cubic Fe<sub>4</sub>MoHf (space group F-43m), Ti on the Hf site (TiHf), 1 in 4
functional: r2SCAN meta-GGA
remark: doubtful
substitutional energy: 0.19 eV

monoclinic BiMnCuSe<sub>3</sub>(010) slab (space group P2<sub>1</sub>/m), 7.9 Å film
functional: GGA-PBEsol
remark: not the ground state
valence band maximum below the vacuum level: 4.78 eV

tetragonal MgCdY<sub>2</sub>As<sub>2</sub>O<sub>2</sub> (space group P-4m2)
functional: GGA-PBEsol
directional harmonic mean hole mass ⟨1/m<sub>h</sub>*⟩⁻¹: 0.398 m0

orthorhombic PdV<sub>4</sub>(010) slab (space group Fmmm), 6.4 Å film
functional: GGA-PBEsol
calculated E<sub>g</sub>: 0.00 eV